## zinc-blende AlP (F-43m)
hybrid DFT (HSE06) results
calculated largest eigenvalue gap in the neighborhood of the Fermi level: 2.303 eV
calculated ε(lowest unoccupied) − ε(highest occupied): 2.303 eV
measured: band gap 2.42 eV (zincblende, 300 K, indirect)

## reidite (zirconium(IV) silicate), neutral Si_Zr defect, 24 atoms per supercell
hybrid DFT (HSE06) results
calculated largest eigenvalue gap in the neighborhood of the Fermi level: 4.918 eV
calculated ε(lowest unoccupied) − ε(highest occupied): 4.918 eV
measured: undoped ZrSiO4 (phase not stated): band gap 6.5 eV

## Si5P6O25 (R-3), neutral O vacancy (site 3 of 5), 36-atom cell
HSE06@PBE results
calculated largest eigenvalue gap in the neighborhood of the Fermi level: 7.514 eV
calculated ε(lowest unoccupied) − ε(highest occupied): 7.514 eV

## GaAl2As2Sb (P3m1)
PBE0 results
calculated largest eigenvalue gap in the neighborhood of the Fermi level: 1.503 eV
calculated ε(lowest unoccupied) − ε(highest occupied): 1.503 eV

## trigonal mercury(II) telluride (HgTe) (P3221), ε_biaxial = +2.25%, strain plane (0001)
r2SCAN+D4 results
calculated largest eigenvalue gap in the neighborhood of the Fermi level: 0.615 eV
calculated ε(lowest unoccupied) − ε(highest occupied): 0.615 eV
measured: unstrained HgTe (phase not stated): band gap 0.0 eV (zero-gap material)

## β-Ga2O3 (C2/m), Sn substituting for Ga (4-fold site), 12.5% Sn
DFT (r2SCAN) results
calculated largest eigenvalue gap in the neighborhood of the Fermi level: 1.813 eV
calculated ε(lowest unoccupied) − ε(highest occupied): 0.000 eV
measured: undoped Ga2O3 (β, C2/m): band gap 4.8 eV (298 K)

## monoclinic Ba2LaNbO6 (C2/m), F_O defect (3-fold site), site fraction 1/18
rSCAN results
calculated largest eigenvalue gap in the neighborhood of the Fermi level: 3.677 eV
calculated ε(lowest unoccupied) − ε(highest occupied): 0.000 eV

## stannic selenide (SnSe2), neutral v_Se defect in a sheet, 36 atoms per supercell
hybrid DFT (HSE06) results
calculated largest eigenvalue gap in the neighborhood of the Fermi level: 1.163 eV
calculated ε(lowest unoccupied) − ε(highest occupied): 0.000 eV
cell spin magnetic moment: 0.000 μ_B
largest on-site spin moment: 0.000 μ_B

## cubic ordered KBr0.75Cl0.25 (Im-3m), neutral v_Br defect, 32 atoms per supercell
HSEsol results
calculated largest eigenvalue gap in the neighborhood of the Fermi level: 4.188 eV
calculated ε(lowest unoccupied) − ε(highest occupied): 0.594 eV
cell spin magnetic moment: 1 μ_B
largest on-site spin moment: 0.015 μ_B

## hexagonal ordered W0.5Mo0.5Te2 (P-6m2), Sb_Te defect (next to 3 W), site fraction 1/16
DFT-PBE results
calculated largest eigenvalue gap in the neighborhood of the Fermi level: 0.590 eV
calculated ε(lowest unoccupied) − ε(highest occupied): 0.000 eV

## alpha-NaS (P-62m)
DFT-PBEsol results
calculated largest eigenvalue gap in the neighborhood of the Fermi level: 0.771 eV
calculated ε(lowest unoccupied) − ε(highest occupied): 0.771 eV

## monoclinic ordered Hf0.5Ti0.5O2 (P21/m)
DFT (r2SCAN) results
calculated largest eigenvalue gap in the neighborhood of the Fermi level: 3.266 eV
calculated ε(lowest unoccupied) − ε(highest occupied): 3.266 eV
measured: Hf0.5Ti0.5O2 (orthorhombic, Pbcn): optical gap 3.42 eV (film, as deposited, indirect allowed transition, XPS Hf:Ti 0.48:0.52, optical absorption)